baddeleyite-type HfO2, hafnium-site lanthanum adjacent to hafnium-site niobium (LaHf–NbHf), charge +2, spin 1, about C1 symmetry, nucleus: O with 3 Hf at 2.13 to 2.16 Å, 1 O at 2.36 Å and 1 La at 2.37 Å, 2.36 Å from the atom with the most spin by DD-PBE0 on HSE06 geometries → ¹⁷O Fermi contact term -3.49 MHz, anisotropic ¹⁷O hyperfine coupling constant b (A∥ = a + 2b) -5.62 MHz, site spin magnetisation (Voronoi-cell integration) 0.061 electrons
rutile TiO2 (space group P42/mnm), titanium-site platinum (PtTi), charge +2, spin 1, about C1 symmetry, nucleus: O with 3 Ti at 1.96 to 1.97 Å, 2.76 Å from the atom with the most spin, mean of 3 alike by PBEsol on HSE06 geometries → ¹⁷O Fermi contact term -2.24 MHz, anisotropic ¹⁷O hyperfine coupling constant b (A∥ = a + 2b) -1.38 MHz, ¹⁷O quadrupolar coupling constant CQ 1.09 MHz, site spin magnetisation (Voronoi-cell integration) 0.030 electrons
alpha-Al2O3 (space group R-3c), aluminum-site yttrium adjacent to hydrogen in an interstitial position (Y_Al–H_i), charge 0, spin 1/2, about C1 symmetry, nucleus: O with 4 Al at 1.86 to 1.98 Å and 1 H at 2.01 Å, 2.01 Å from the atom with the most spin by DD-PBE0 on HSE06 geometries (remark: this charge is never the stable one) → ¹⁷O Fermi contact term -43.8 MHz, anisotropic ¹⁷O hyperfine coupling constant b (A∥ = a + 2b) -10.2 MHz, ¹⁷O quadrupolar coupling constant CQ 2.33 MHz, site spin magnetisation (Voronoi-cell integration) 0.055 electrons
rutile GeO2, germanium-site silicon adjacent to a germanium vacancy (SiGe–VGe), charge -2, spin 1, about C1 symmetry, nucleus: O with 2 Ge at 1.77 to 1.78 Å, 2.91 Å from the atom with the most spin by r²SCAN on HSE06 geometries (remark: in a test radical the isotropic part was over 25% off the all-electron value) → ¹⁷O Fermi contact term -5.12 MHz, anisotropic ¹⁷O hyperfine coupling constant b (A∥ = a + 2b) -3.07 MHz
ordered Hf0.5Zr0.5O2 (space group Pc), hafnium-site chromium (CrHf), polar orthorhombic phase, Hf and Zr in alternate (001) planes, charge +1, spin 1/2, about C1 symmetry, nucleus: O with 1 Cr at 1.86 Å and 2 Zr at 2.10 to 2.21 Å, 1.86 Å from the atom with the most spin by r²SCAN on HSE06 geometries (remark: may be spin-contaminated; in a test radical the isotropic part was over 25% off the all-electron value) → ¹⁷O Fermi contact term -3.03 MHz, anisotropic ¹⁷O hyperfine coupling constant b (A∥ = a + 2b) -9.06 MHz
m-ZrO2, zirconium-site osmium (OsZr), charge +1, spin 3/2, about C1 symmetry, nucleus: O with 1 Os at 1.94 Å and 2 Zr at 2.23 to 2.25 Å, 1.94 Å from the atom with the most spin by r²SCAN on HSE06 geometries (remark: in a test radical the isotropic part was over 25% off the all-electron value) → ¹⁷O Fermi contact term -8.02 MHz, anisotropic ¹⁷O hyperfine coupling constant b (A∥ = a + 2b) 4.91 MHz
bixbyite Y2O3, yttrium-site silicon adjacent to yttrium-site zirconium (SiY–ZrY), charge +1, spin 1/2, on the Y site with 6 O at a mean 2.28 Å and the Y site with 6 O at a mean 2.28 Å, about C1 symmetry, nucleus: O with 4 Y at 2.24 to 2.31 Å, 4.25 Å from the atom with the most spin by HSE06 (remark: this charge is never the stable one) → ¹⁷O Fermi contact term -11.0 MHz, anisotropic ¹⁷O hyperfine coupling constant b (A∥ = a + 2b) -2.30 MHz, ¹⁷O quadrupolar coupling constant CQ -0.95 MHz, ηQ 0.19, site spin magnetisation (Voronoi-cell integration) 0.042 electrons, integrated s spin density inside the atomic PAW sphere 0.001 electrons
rock-salt MgO, magnesium-site aluminum adjacent to magnesium-site scandium (AlMg–ScMg), charge +1, spin 1/2, about C2v symmetry, nucleus: O with 1 Al at 1.93 Å, 4 Mg at 2.05 to 2.35 Å and 1 Sc at 2.20 Å, 2.2 Å from the atom with the most spin, mean of 2 alike by PBEsol on HSE06 geometries → ¹⁷O Fermi contact term -33.6 MHz, anisotropic ¹⁷O hyperfine coupling constant b (A∥ = a + 2b) -1.92 MHz, ¹⁷O quadrupolar coupling constant CQ -1.22 MHz, site spin magnetisation (Voronoi-cell integration) 0.025 electrons
HfSiO4 (space group I41/amd), hafnium-site yttrium adjacent to hydrogen in an interstitial position (Y_Hf–H_i), charge +1, spin 1/2, about C1 symmetry, nucleus: O with 1 Si at 1.60 Å and 2 Hf at 2.12 to 2.26 Å, 2.63 Å from the atom with the most spin by PBEsol on HSE06 geometries → ¹⁷O Fermi contact term -1.24 MHz, anisotropic ¹⁷O hyperfine coupling constant b (A∥ = a + 2b) -8.62 MHz, site spin magnetisation (Voronoi-cell integration) 0.053 electrons